Simulation summary

Crystal & Space group & Case & Functional & Result \\
\hline
orthorhombic strontium silver gallium germanide (Sr$_{2}$AgGa$_{4}$Ge$_{3}$) & #21 & As at the Ge position (4-fold site), substitution level 1/9 & r²SCAN & mean density of states in a window of roughly ±0.4 eV centred on E$_{F}$ 0.295 states/eV per atom \\
hexagonal yttrium palladium antimonide (YPd$_{2}$Sb) & #194 & (10$\bar{1}$0) surface plane, 11.7 Å thick film & r²SCAN & calculated E$_{g}$ 0.00 eV \\